Simulation summary

MACE-MPA-0 (machine-learned potential) predicts that Ba2SnTiO6 (P4/mmm) (started as Pmm2) has a cell volume per atom of 14 Å³/atom.
PBE+D3(BJ) predicts that Mo₂Se₃Te (P3m1, #156) ((0001) plane strained biaxially by -0.75%) has a cell volume per atom of 21 Å³/atom.
GFN1-xTB (tight binding) predicts that wurtzite BAs (P63mc) (-2.4% biaxial strain in the (0001) plane) has an E_strain of 20.93 meV atom⁻¹ and a mean biaxial stress (tension positive) of -11.26 GPa.
PET-MAD-S 1.6 (machine-learned potential) gives GeSc2S2Te2 (Cm) (at 4 GPa) a cell volume per atom of 24 Å³/atom.
HSE06@PBE gives KGeI₃ (potassium germanium iodide) (Pm3̄m, #221) a calculated band gap of 0.8 eV.
PET-OMat-S (machine-learned potential) predicts that CaSnS₃ (R3m, #160) has a formation energy per atom of -0.8 eV atom⁻¹.
LDA predicts that Nb₂Si₃C₃Sn₂ (R3m, #160) has a mass density of 6.018 g/cm^3, a mean NN distance of 2.127 Å, an a of 3.124 Å, a unit-cell parameter c of 53.25 Å and a first-shell ⟨d⟩ at the Nb site of 2.920 Å.
PBE predicts that cubic SrZrO3 (Pm-3m) (at 5 GPa) (remark: doubtful) has a lowest optical-branch frequency at the BZ center (negative for an imaginary mode) of -67.67 1/cm.
GLLB-SC predicts that beta-quartz silica (+2% uniaxial deformation along [0001], cell otherwise fixed) has a me* of 0.56 m₀. Experimentally, SiO2 (amorphous) has an electron mass of 0.5 m_e (film, tunnelling effective mass, thermally grown thin oxide, Fowler-Nordheim tunnelling).
PBE predicts that ScInO₃ (R32, #155) ((0001) plane strained biaxially by +2%) has a me* of 0.32 m₀.
rev-vdW-DF2 predicts that CdCl2-type NiCl2 (R-3m) (remark: doubtful) has a me* of 1.17 m₀.
r2SCAN predicts that h-magnesium oxide (P6₃/mmc, #194) (under 8 GPa pressure) has a lowest optical-branch frequency at the BZ center (negative for an imaginary mode) of 309.8 1/cm.
LDA gives a two-dimensional crystal of WTiTe₄ an electronic density of states near the Fermi level (within about 0.2 eV) of 0.818 states/eV per atom.
LDA predicts that Ti₄CN (I4̄m2, #119) (under uniaxial strain of -1% in the [100] direction) has a calculated band gap of 0.0 eV.
revPBE gives Ga6P4SbAs (Pm) (-3.6% biaxial strain in the (001) plane) (remark: doubtful: the gap is so narrow that the bands may be inverted) a harmonic mean of the directional hole effective masses of 0.202 m₀.
PBEsol predicts that IrCo3GeSi3 (R3) (at 4.5 GPa) (remark: without LO-TO splitting) has a highest phonon wavenumber at q = 0 (without LO–TO splitting) of 423 1/cm.